DFT results

carbon in Fd-3m, No. 227, B_C–B_C pair, charge -1, spin 1/2, about D3d symmetry, nucleus: C with 4 C at 1.54 Å, 4.95 Å from the atom with the most spin, mean of 6 alike by HSE06 -> principal ¹³C hyperfine coupling constant of smallest magnitude 1.18 MHz, principal ¹³C hyperfine coupling constant of intermediate magnitude 1.27 MHz, ¹³C hyperfine principal value A_zz (largest in magnitude) 2.82 MHz, core polarisation term of the ¹³C isotropic HFCC -0.47 MHz